DFT results

Q: What does GGA-PBEsol give for Pd substituting for Cu (next to 6 Co and 6 Cu) in Co3Cu5 in R-3m (5% Pd)?
A: The density of states within about 0.4 eV of the Fermi energy is 0.849 states/eV per atom, the degree of spin polarisation around E_F is -57.06 %, the cell spin magnetic moment is 19.55 μB and the maximum atom-resolved spin moment is 1.688 μB.

Task: estimate the HSE result for Co2Lu3Mg3Y in Pm.
Answer: theoretical band-gap energy 0.0 eV

Q: What does DFT-LDA give for CNi6Zn2 in P4/mmm?
A: The density of states within about 0.4 eV of the Fermi energy is 0.631 states/eV per atom.

Q: What does r²SCAN+SOC give for Al2GaV5 in I4/mmm?
A: The density of states within about 0.2 eV of the Fermi energy is 0.767 states/eV per atom.

Task: estimate the GGA-PBEsol result for the (001) surface plane of La3Ni2Si3 in Cmcm (7.6 Å film).
Answer: density of states within about 0.2 eV of the Fermi energy 1.348 states/eV per atom

Task: estimate the HSE result for a neutral As-site vacancy in AsCd3I3 in Pm (28-atom cell) (remark: doubtful: a hybrid seldom loses a moment, so this one has probably kept a false state from its start).
Answer: theoretical widest band gap in the vicinity of the Fermi level 1.424 eV, theoretical gap between the highest occupied and lowest unoccupied levels 0.000 eV, cell spin magnetic moment 0.000 μB and maximum atom-resolved spin moment 0.000 μB

Q: What does r²SCAN+rVV10 give for Zn substituting for Ga in CoFe4Ga in P4/mmm (1 in 4)?
A: The density of states within about 0.4 eV of the Fermi energy is 0.598 states/eV per atom, the degree of spin polarisation around E_F is -50.34 % and the maximum atom-resolved spin moment is 2.900 μB.

Task: estimate the PET-OMat-S (machine-learned potential) result for Sb substituting for As (site 3 of 6) in InGa7P2As6 in Cm (1 in 12).
Answer: ΔE_sub 0.5 eV

Q: What does r²SCAN give for S substituting for N (site 2 of 6) in Hf4Ti3CN6 in R3m (5.56% S)?
A: The density of states within about 0.4 eV of the Fermi energy is 0.345 states/eV per atom.

Task: estimate the HSE result for the (110) surface plane of AlCuPdZn in P4mm (10.7 Å film) (remark: doubtful: it includes the strain energy of another functional's geometry).
Answer: surface energy 1.2 J/m²

Q: What does r²SCAN give for Ir substituting for Co (site 2 of 3) in Co4Mn3Pt in P-4m2 (1 in 16) (remark: doubtful: the cells may be in different spin or electronic states, so their differences needn't come from the stated change)?
A: The density of states within about 0.4 eV of the Fermi energy is 0.628 states/eV per atom, the degree of spin polarisation around E_F is -39.79 % and the cell spin magnetic moment is 32.25 μB.

Q: What does GGA-PBEsol give for the (101) surface plane of Ni2Si2Sr in I4/mmm (3.7 Å film)?
A: The theoretical band-gap energy is 0.0 eV.